According to r²SCAN ΔSCF on HSE06 geometries, a Hf atom (bonded to 8 O at 2.04 to 2.34 Å; 3.2 Å from the defect's centre; 2.0 Å into the amorphous HfO2 from the interface) at interstitial O (charge 0; 3.4 Å into the amorphous HfO2 from the interface) in a stack of all-amorphous HfO2-on-SiO2 stack (remark: atoms' shifts narrowly missed their lab check; one small model of the interface; the frozen core made Hf's shifts 21% too large in test molecules) has a Hf 4f CLS vs. mean BE inside defect-free a-HfO2 of 0.22 eV. According to PBEsol ΔSCF on r²SCAN geometries, the Sn_Hf-V_O complex in monoclinic HfO2 (charge -2, on the O site with 3 Hf at 2.04 to 2.14 Å, atom: Hf with 6 O at 2.05 to 2.27 Å, 2.0 Å from the defect) (remark: such values missed their lab check, which had only other elements; the frozen core may make Hf's shifts 10 to 20% too large; less sure, as charge may have moved towards the hole) has a Hf 4f core-level shift relative to the perfect crystal of -0.70 eV. At the PBEsol ΔSCF on HSE06 geometries level, a Hf atom (bonded to 6 O at 1.94 to 2.56 Å; 2.5 Å from the defect's centre; 1.3 Å into the orthorhombic Hf0.5Zr0.5O2 from the interface) at an O vacancy (charge 0; 3.0 Å into the orthorhombic Hf0.5Zr0.5O2 from the interface) in a stack of interface model of orthorhombic Hf0.5Zr0.5O2(100) on a-SiO2 (remark: atoms' shifts narrowly missed their lab check; one small model of the interface; the alloy is an ordered stand-in; the frozen core made Hf's shifts 21% too large in test molecules) shows a Hf 4f core-level shift relative to the same atom in the defect-free structure of -0.60 eV, an initial-state part of the defect-induced Hf 4f BE shift (same atom, with vs. without the defect) of -0.24 eV and a ΔE_B^final(Hf 4f), screening term only, vs. the same atom without the defect of -0.36 eV.